* PbLu2Se4 (Cmc21): r2SCAN with spin-orbit coupling Rashba parameter at the conduction band minimum (r2SCAN) 0.06 eV Å, fraction of the CBM spin texture along a single axis (r2SCAN) 99 %, overall weight of one spin axis in the CB-edge spin texture with the r2SCAN meta-GGA 99 %, ΔE<sub>valley</sub> (VBM, r2SCAN) 0.000 meV